First-principles data

| crystal | space group | system | theory | result | expt. |
|---|---|---|---|---|---|
| Bi2STeH2 | P-3m1 | - | PBEsol | density 8.613 g/cm³; mean distance to the nearest neighbour 2.545 Å; lattice constant a 3.960 Å; lattice constant c 8.227 Å; mean distance from the Bi site to its 3 nearest neighbours 2.287 Å | - |
| ScB3N4 | P-43m | - | HSE06 | density 3.586 g/cm³; mean distance to the nearest neighbour 1.688 Å; lattice constant a 3.953 Å; mean distance from the B site to its 4 nearest neighbours 1.655 Å | - |
| SrPb2SnTe3S | Pm | - | r²SCAN | density 6.372 g/cm³; mean distance to the nearest neighbour 3.032 Å; lattice constant a 7.927 Å; lattice constant b 4.501 Å; lattice constant c 7.936 Å; β of the conventional cell 107.6 ° | - |
| GaLi3N2 | Ia-3 | (110) plane strained biaxially by -3% | r²SCAN | density 3.784 g/cm³; mean distance to the nearest neighbour 1.981 Å; shortest distance from Li to its first shell of neighbours 1.988 Å; longest distance from Li to its first shell of neighbours 2.516 Å; strain normal to the (110) plane 1.302 % | unstrained GaLi3N2 (cubic, Ia-3): density = 3.35 g/cm³ (experimental, not X-ray density) |